Computed values

amorphous SiO2 with 4.1 OH per nm², band of the symmetric C-H stretch of CH3 bonded to O (3 modes per cell) at the reacting site after the step O-H* + Si(nPr)(OMe)3 → O-Si(OMe)3* + C3H8, 1.5 nm² cell | r2SCAN+rVV10 (remark: not checked against measurements; one small patch, and a learned potential made the glass; the product may have lower forms) | IIR per cell (E ⊥ surface) 17 km/mol